crystal, system, functional, remark, diffusion barrier of the Al_MoV_Mo pair along [-111] [eV], diffusion barrier of the Al_MoV_Mo pair along [1-12] [eV]
"Al interface diffusion at the Mo(110) ∥ TaN(0001) CSL interface (WC-type TaN, Ta termination)", "15:14 supercell match, relative rotation 0.4°, with the strain (1.4% and -0.7%) applied to TaN", DFT (PBEsol), the same calculation in r2SCAN missed its lab check; an idealized interface, 1.84, 1.50